Compound, System, Theory, Remark, Mean bond length of In [Å], Shortest bond of In [Å], Effective coordination number of In, Largest displacement of In from its ideal site [Å], Largest displacement of O from its ideal site [Å]
perovskite BaTiO3 with 1 In for Ti and 1 Nb for Ti in 8 formula units, "lowest arrangement found, stress-free, space group Cm", r2SCAN+rVV10, not checked against measurements, 2.140, 2.134, 6, 0.05, 0.14